DFT results

DFT-HSE06 run on CrFrSe2, film, in (11-20) orientation,, thickness: approx. 8 Å, indexing: ordered cell, substitution: Cs for outermost Fr finished: theoretical bandgap energy = 1.2 eV
DFT-r2SCAN run on Cu5Mg (C2/m) finished: lattice parameter a = 8.223 Å, b lattice parameter = 3.687 Å, unit-cell edge length c = 5.184 Å, mass per unit volume = 7.632 g/cc, mean nearest-neighbour distance = 2.530 Å, angle β between the conventional lattice vectors a and c = 108.7 degrees
optB88-vdW run on Sn2Zn2SrBa(11-20) surface (P-3m1), slab thickness = 9.2 Å (remark: doubtful: it includes the strain energy of another functional's geometry) finished: surface energy σ = 0.8 J/m²
DFT-r2SCAN run on RhTeS2(11-20) surface (R-3m), slab thickness = 10.6 Å finished: surface energy σ = 0.7 J/m²